Computed values

With HSE, we obtain for an O–Sn defect pair (O_N–Sn_Ga) in GaN (in its lowest form at each charge) (remark: not checked against measurements) a relaxation volume (charge 0) of 9.8 Å³, a slope of the formation energy with tensile biaxial strain in the (001) plane (charge 0) of -211 meV/%, a slope of the formation energy with tensile strain under uniaxial stress along [100] (charge 0, minimum over orientations) of -94 meV/% and a slope of the formation energy with tensile strain under uniaxial stress along [100] (charge 0, maximum over orientations) of -27 meV/%.

Calculations on the etch step *OH + *OH → *O + H2O(g) (H2O forming from OH and a neighbouring OH; once the site has reacted with 2 HF) on bare monoclinic HfO2(-111) (1.31 nm² cell) with r2SCAN+rVV10 (remark: not checked against measurements; a higher saddle may lie on the way; the initial surface may have a lower form; the reference surface relaxed to a lower form; the saddle covers only a later part of the step) yield an activation barrier of 1.75 eV.

With r²SCAN, we obtain for Ga vacancy point defect near the junction of GaN(0001) and Al₀.₅Ga₀.₅N lattice-coherent with it in the plane (1.6 Å into the Al0.5Ga0.5N from interface 1, the Ga face, (0001), of GaN against Al0.5Ga0.5N, at a site bonded to 4 N) (remark: one site in one model; one charge is only metastable; the defect moves or rebonds away from this site; the same calculation in HSE06 missed its lab check) a transition level above valence band of GaN (+3/0) of -0.03 eV.

With HSE06 + one-dimensional multiphonon theory, we obtain for a N dopant on an O site (N_O) in anatase TiO₂ (space group I4₁/amd, no. 141) (net spin 2 μB at charge +3 and 1 μB at charge +2, in a metastable form at charge +2) (remark: one charge is never the lowest (negative U); the host also self-traps holes; such values missed their lab check badly, and real capture can be far faster) a direct multiphonon capture cross-section at 300 K (hole capture at charge +2) of 8e-18 cm², a direct multiphonon capture cross-section at 150 K (hole capture at charge +2) of 1.8e-18 cm², a direct multiphonon capture cross-section at 450 K (hole capture at charge +2) of 2e-17 cm², a direct multiphonon capture coefficient at 300 K (hole capture at charge +2) of 7.7e-11 cm³/s and an activation energy of the capture cross-section near 300 K (hole capture at charge +2) of 0.06 eV.

Calculations on an O atom (neighbours Zn at 1.94 Å (which has 4 O), Zn at 1.95 Å (5 O), In at 2.08 Å (6 O), In at 2.45 Å (6 O)) in amorphous In-Ga-Zn oxide (In:Ga:Zn = 3:1:1) (defect-free, quenched sample 6) with r2SCAN ΔSCF (remark: not checked against measurements; a learned potential made the glass) yield a core-level O 1s binding-energy shift (relative to its element's mean in the defect-free film) of -0.35 eV.

Calculations on a C–Li defect pair (C_O–Li_Ga) in beta-Ga₂O₃ (charge +1, spin 1/2, on the Ga site with 6 O at a mean 2.00 Å and the O site with 4 Ga at a mean 2.01 Å, about Cs symmetry, nucleus: Li with 3 O at 1.78 to 1.92 Å and 1 C at 2.11 Å, part of the defect, 2.11 Å from the atom with the most spin) with HSE (remark: this charge is never the stable one) yield a net p spin on the atom (in its PAW sphere) of 0.005 electrons.

Calculations on NiCp2 adsorbed on Ni/Si-terminated NiSi(111) precovered with 5.2 Cl per nm² (1.54 nm² cell) with rev-vdW-DF2 (remark: the layer rearranges into a higher form than its reference, and a lower one may exist; the search may have missed a lower arrangement of the layer) yield a shortest bond from adsorbate C to surface Si of 1.98 Å, a longest Ni-C bond length within the adsorbate of 2.15 Å and a longest C-C bond length within the adsorbate of 1.55 Å.

Calculations on the reaction Mo(CO)6* → Mo(CO)5* + CO* on Si-terminated tetragonal MoSi2(112) precovered with 3.6 N(CH3)2 per nm² (1.65 nm² cell) with harmonic transition-state theory on r2SCAN+rVV10//rev-vdW-DF2 (remark: the same calculation in rev-vdW-DF2 missed its lab check on clean surfaces' barriers; may be too fast, as any rise to the separated fragments isn't counted) yield a log10 of the forward rate constant in s⁻¹ (200 °C) of -4.3, a log10 of the forward rate constant in s⁻¹ (300 °C) of -2.0, a log10 of the forward rate constant in s⁻¹ (400 °C) of -0.4 and a log10 of the reaction probability per collision from the gas (300 °C, if the layer doesn't block it) of -14.8.

Calculations on a single yttrium adatom on the (111) surface of TiN with a full monolayer of oxygen where the next nitrogen layer would be with r2SCAN+rVV10 (remark: an idealized termination) yield a distance to the nearest O atom (at the easiest hop's saddle) of 2.04 Å, a height above the clean surface's outermost atom (at the easiest hop's saddle) of 1.49 Å, a Bader charge (at the easiest hop's saddle) of 1.92 e and a magnitude of its Hirshfeld spin moment (at the easiest hop's saddle) of 0.29 μB.

With r2SCAN+rVV10, we obtain for a surface Ge atom (bonded to 3 Ge, and to Cl of the adsorbate; 1.7 Å below the adsorbate-free surface's top heavy atom) beside reacted HfCl4 (split into Cl3HHfO (with OH from the slab, on O) and Cl (on Ge)) on Ge(100)-(2×1) with one OH and one H coadsorbed on each dimer in a non-alternating arrangement along the row (coverage 0.78 per nm²) (remark: other products may be lower) a shortest bond length Ge-Ge of 2.44 Å, a longest bond length Ge-Ge of 2.50 Å and a bond length Ge-Cl (to the adsorbate) of 2.21 Å.

Calculations on an O atom (bonded to 2 In and 1 Ga; 3.50 Å from the defect) at interstitial H (charge +1; as a hydroxyl; nearest metals Ga at 2.4 Å, Ga at 2.5 Å, Ga at 3.2 Å, Ga at 3.2 Å and In at 3.5 Å) in In-Ga-Zn oxide (amorphous, 2:3:1 metal atomic ratio) with r²SCAN (remark: such values missed their lab check; a learned potential made the glass; includes a lasting rearrangement of the glass) yield a quadrupole coupling C_Q of ¹⁷O of 5.63 MHz and a field-gradient asymmetry η of 0.23.

Calculations on a Si₃H₈ adsorbate on Si-terminated NbSi₂(101̄2) bearing 9.1 Cl atoms nm⁻² (1.53 nm² cell) with RPBE//rev-vdW-DF2 (remark: the same calculation in rev-vdW-DF2 missed its lab check on clean surfaces; the surface itself rearranges; an adsorbed state may be short-lived; it may split as it lands; the layer has a lower arrangement that the search missed; the search may have missed a lower arrangement of the layer; may include a further rebuilding of the surface) yield an adsorption energy (negative if bound) of 0.35 eV.